An In dopant on a Pd site in Ni7Pd2Fe (P2/m, monoclinic) (1 in every 6 substituted) was studied in MACE-MPA-0 (machine-learned potential), where its ΔE_sub equals -0.35 eV. A Mn dopant on a Sc site in Sc4C3 (I-43d, cubic) (1 in every 16 substituted) was studied in LDA, where its cell spin magnetic moment equals 4 μB and its largest local spin magnetic moment μ_spin equals 3.165 μB. Within HISS, a (100) surface slab of Ni2Hf2Mg (≈7-Å-thick layer with the outermost Hf substituted by Sc, indices in the ordered crystal's lattice basis) is found to have a calculated band gap Eg of 0.00 eV. RhMo3 (Pm-3n, cubic) was studied in r²SCAN, where its atomic volume equals 15.3 Å3/atom. A Co dopant on an Ir site in SnIr (P-3m1, trigonal) (1 in every 18 substituted) was studied in GAM (remark: doubtful: it includes the strain energy of another functional's geometry), where its ΔE_sub equals 0.81 eV. ZrLaSbO6 (P312, trigonal) was studied in r²SCAN, where its atomic volume equals 14.5 Å3/atom. the Sn2Au2PdSb2 (110) surface (C2/m, monoclinic) (film 11.8 angstroms in thickness) was studied in r²SCAN, where its E_vac − EF equals 4.50 eV. YCu2Zn (Pnma) was studied in HSE, where its calculated band gap Eg equals 0.00 eV. Within r²SCAN+SOC, Zn5Zr4Hf (P4/mmm, tetragonal) (remark: doubtful: it includes the strain energy of another functional's geometry) is found to have a ΔHf of -0.31 eV/atom. Within SG4, a Ca dopant on a Mg site (next to 3 Al, 3 Ir, 4 Mg and 1 Pt) in Al2PtIrMg4 (P-6m2, hexagonal) (1 in every 16 substituted) is found to have an average DOS within approximately ±0.4 eV of the Fermi level of 0.433 states/eV per atom. Within WC, NiPt2Fe6Mn (P4mm, tetragonal) (remark: doubtful: it includes the strain energy of another functional's geometry) is found to have a ΔHf of -0.02 eV/atom. Within PET-OMat-S (machine-learned potential), In3Co2 (P-3m1, trigonal) is found to have a Hill shear modulus of 47.18 GPa, a Young's modulus (Voigt–Reuss–Hill average) of 121.8 GPa, a c11 of 153.5 GPa, a c12 of 74.51 GPa, a c13 of 55.94 GPa and a c33 of 194.4 GPa. VNaRb2F6 (Fm-3m, cubic) was studied in r²SCAN, where its average DOS within approximately ±0.4 eV of the Fermi level equals 0.419 states/eV per atom, its spin polarization ratio near the Fermi energy equals 100 % and its largest local spin magnetic moment μ_spin equals 1.874 μB. Within MACE-MPA-0 (machine-learned potential), IrFe2 (C2/m, monoclinic) is found to have a ΔHf of 0.00 eV/atom. The (100) surface of Hf2Ti2BiSb (I4mm) (7.9 Å film) was studied in SevenNet-0 (machine-learned potential), where its γ_surf equals 1.26 J m⁻². A Pb dopant on a Tl site (6-fold site) in Tl5Nb2S4Br9 (C2/m, monoclinic) (1 in every 10 substituted) was studied in optB88-vdW (remark: doubtful: it includes the strain energy of another functional's geometry), where its ΔE_sub equals 1.07 eV. An In dopant on a Cd site (site 3 of 3) in Zn3Cd3SSe5 (P3m1, trigonal) (1 in every 9 substituted) was studied in GGA-PBEsol, where its calculated largest Eg near the Fermi energy equals 0.362 eV and its calculated ε(lowest unoccupied) − ε(highest occupied) equals 0.000 eV. Within r²SCAN, a neutral Ge-on-Zn antisite (4-fold site) in Sr2Zn3Ga4Ge (P-4m2) (30-atom cell) is found to have an average DOS within approximately ±0.4 eV of the Fermi level of 0.279 states/eV per atom. Pd3Ni2CoFe4Mn2 (Pmm2, orthorhombic) was studied in PET-OMat-S (machine-learned potential), where its bulk modulus K equals 152 GPa. ScNb2O6 (P21/c) was studied in r²SCAN, where its average DOS within approximately ±0.4 eV of the Fermi level equals 0.391 states/eV per atom. Within HSE, a neutral vacancy on the Ba sublattice in BiCuBa (P6_3/mmc, hexagonal) (24-atom simulation cell) is found to have a calculated ε(lowest unoccupied) − ε(highest occupied) of 0.000 eV. Within GGA-PBEsol, AcOH (F-43m) is found to have an atomic volume of 16.6 Å3/atom. Al6W3Ta2 (Amm2, orthorhombic) was studied in r²SCAN, where its density equals 10.40 g/cm³, its mean NN distance equals 2.617 Å, its cell length a equals 2.738 Å, its unit cell dimension b equals 4.416 Å, its cell length c equals 28.39 Å and its average nearest-neighbor distance around Ta (CN = 13) equals 2.876 Å. The (010) surface of RhCu5 (C2/m) (7.3 Å film) was studied in r²SCAN, where its γ_surf equals 1.88 J m⁻². Within HSE, a neutral vacancy on the Ca sublattice in ZnCaSi (P6_3/mmc, hexagonal) (54-atom simulation cell) (remark: doubtful) is found to have an average DOS within approximately ±0.4 eV of the Fermi level of 0.154 states/eV per atom. Within r²SCAN, the Cu8Co (101) surface (I4/mmm, tetragonal) (film 9.7 angstroms in thickness) is found to have a γ_surf of 1.90 J m⁻². Within HSE, Al8Pt4IrCo (C2/m, monoclinic) is found to have a calculated band gap Eg of 0.00 eV. Within PET-MAD-S 1.6 (machine-learned potential), SnIn2Ag8 (C2/m, monoclinic) is found to have a lowest zone-center optical phonon frequency (negative if imaginary) of 56.68 1/cm. The (110) surface of TaRuO4 (I41md) (7.2 Å film) was studied in GGA-PBEsol, where its magnetization M equals 0.14 μB/atom. VWZr2C4 (R3m, rhombohedral) was studied in HSE (remark: doubtful: it includes the strain energy of another functional's geometry), where its ΔHf equals -0.54 eV/atom. the Pt4Co3W2 (100) surface (C2/m, monoclinic) (film 12.1 angstroms in thickness) was studied in PET-OMat-S (machine-learned potential), where its γ_surf equals 2.56 J m⁻². Within GGA-PBEsol, a neutral N vacancy (5-fold site) in ScZr6N8 (Fm-3m) (30-atom cell, from the pure elements) is found to have a ΔEf of 3.40 eV.